Task: estimate the r2SCAN+rVV10 on rev-vdW-DF2 geometries result for an ordered monolayer of the carboxylic acid C5H10O2 (R-COOH → RCOO* + ½ H2, R = butyl) on bare Cu(110) surface (remark: not checked against measurements; a thicker slab binds a little more weakly; a small difference, which magnifies errors).
Answer: reaction energy per added molecule (on going from 3.72 to 4.46 per nm², negative if favourable) -1.8 eV and reaction energy per added molecule (on going from 4.46 to 5.58 per nm², negative if favourable) -1.5 eV